## InPdPtY in #186
DFT (LDA) results
density of states within about 0.4 eV of the Fermi level: 0.533 states/eV per atom

## Bi2SnGa2 in #139
DFT-r2SCAN results
density of states within about 0.4 eV of the Fermi level: 0.463 states/eV per atom

## IrTaP in #62
DFT-HSE06 results
density of states within about 0.4 eV of the Fermi level: 0.498 states/eV per atom

## Pd3Co4Fe in #139
SOGGA results
density of states within about 0.4 eV of the Fermi level: 1.068 states/eV per atom
spin polarisation near the Fermi level: -63.08 %
largest spin moment on one atom: 2.756 μB

## SnNiCo in #63
DFT-PBEsol results
remark: doubtful: the average over energy may be far from the value at the Fermi level itself, and can even change the other way
density of states within about 0.4 eV of the Fermi level: 0.976 states/eV per atom

## Co4NbLu in #216
WC results
density of states within about 0.4 eV of the Fermi level: 1.264 states/eV per atom

## AlTaNb in #194
WC results
density of states within about 0.4 eV of the Fermi level: 0.733 states/eV per atom

## SnNi6Sb in #164, superlattice period 2 + 2
DFT-r2SCAN results
density of states within about 0.4 eV of the Fermi level: 0.745 states/eV per atom

## SnAlTi6 in #187, superlattice period 1 + 1
DFT-HSE06 results
density of states within about 0.4 eV of the Fermi level: 0.613 states/eV per atom

## AuCuPtTi in #119
DFT (LDA) results
density of states within about 0.4 eV of the Fermi level: 0.785 states/eV per atom
largest spin moment on one atom: 0.000 μB
spin polarisation near the Fermi level: 6.31 %

## W4TiHfN2 in #99, superlattice period 1 + 1
TPSS results
density of states within about 0.4 eV of the Fermi level: 0.579 states/eV per atom

## Ni2PtCoIr4 in #115, superlattice period 2 + 2
AM05 results
density of states within about 0.4 eV of the Fermi level: 1.291 states/eV per atom

## Co2Ti4ScY in #6, superlattice period 1 + 1
DFT-PBEsol results
density of states within about 0.4 eV of the Fermi level: 1.248 states/eV per atom

## SnSb in #51, superlattice period 3 + 3
DFT-r2SCAN results
remark: doubtful
density of states within about 0.4 eV of the Fermi level: 0.442 states/eV per atom

## WTa2 in #123
DFT-PBEsol results
density of states within about 0.4 eV of the Fermi level: 0.921 states/eV per atom

## W3Ge in #223
LAK results
density of states within about 0.4 eV of the Fermi level: 0.436 states/eV per atom